Q: What does r²SCAN+rVV10 give for CsGaSe3 [P2_1/c]?
A: The EFG tensor eigenvalue Vzz for Cs is 4.31 ×10²¹ V/m², the η of the EFG at Cs is 0.99, the abs(CQ) for Cs is 0.358 MHz, the highest nuclear quadrupole resonance frequency of cesium is 0.069 MHz, the EFG tensor eigenvalue Vzz for Ga is 1.80 ×10²¹ V/m² and the η of the EFG at Ga is 0.73.